Calculated properties

Task: estimate the r2SCAN result for As substituting for Mg (site 1 of 2) in Mg$_{3}$V$_{2}$O$_{8}$ (space group Cmce, orthorhombic) (1/6 substitution) (remark: doubtful: it includes the strain energy of another functional's geometry).
Answer: substitution energy 6.33 eV